{"compound": "SiHI2/Si-terminated NbSi2(10-12) with an Br precoverage of 6.5 nm⁻²", "system": "lateral cell area: 1.53 nm²", "method": "rev-vdW-DF2", "remark": "the surface itself rearranges; the layer rearranges into a higher form than its reference, and a lower one may exist", "shortest bond from adsorbate I to surface Nb [Å]": 3.05, "shortest bond from adsorbate Si to surface Si [Å]": 2.33, "longest I-Si bond length within the adsorbate [Å]": 2.52, "Si-H bond length within the adsorbate [Å]": 1.49}